Computed values

Cu substituting for Sc at the Σ11 (113)[1-10] symmetric tilt grain boundary in L12 Al3Sc, boundary loaded with 0.9 solute atoms per nm² / PBEsol (remark: not checked against measurements) / E_seg (best site, relative to the matching site in bulk Al₃Sc, negative if bound) -1.00 eV